DFT results

Crystal	Space group	Method	Remark	Formation energy [eV/atom]
WIrCoCu	F-43m	DFT (r2SCAN)	-	0.03
Au5Zn3	P4/mmm	r2SCAN+SOC	doubtful: it includes the strain energy of another functional's geometry	-0.19